Computed values

| formula | symmetry | method | result |
|---|---|---|---|
| Au1 F2 Na1 | R-3m | AM05 | cell volume per atom 15 Å^3/atom |
| Ba1 P2 V2 | I4/mmm | AM05 | cell volume per atom 19 Å^3/atom |
| Co1 P1 Ti4 | I422 | HSE | ΔHf -0.6 eV/atom |
| La1 Nb1 O6 Zr1 | P312 | HSE | calculated minimum vertical band gap 5.396 eV |